Computed values

According to HSE06, with the vacuum from r2SCAN+rVV10, the (01-12) facet of boron subarsenide (B6As) has a HSE06 ionization potential of 6.49 eV and an E_vac − E_CBM (HSE06, most stable face) of 3.02 eV.

At the HSE06, with the vacuum from r2SCAN level, the (10-14) surface of ScZnPO in R-3m shows a HSE06 ionization potential of 4.86 eV and an EA (HSE06) of 3.42 eV.

At the HSE06, with the vacuum from r2SCAN+rVV10 level, HgAl2Te4(100) surface in I-4, No. 82 shows a HSE06 ionization potential of 6.12 eV and an E_vac − E_CBM (HSE06, most stable face) of 4.29 eV.

At the HSE06, with the vacuum from r2SCAN+rVV10 level, the (001) facet of VO(PO4) in P4/n, No. 85 shows a HSE06 ionization potential of 9.66 eV and an EA (HSE06) of 6.01 eV.